Computed values

When Al(Me-amd)(CH3)* on Al-terminated NiAl(100) (Me-amd: N,N'-dimethylacetamidinate) is calculated with r2SCAN+rVV10//rev-vdW-DF2 (remark: the same calculation in rev-vdW-DF2 missed its lab check), the formation energy relative to Al(s), CH4(g), NH3(g) and H2(g) is 1.71 eV.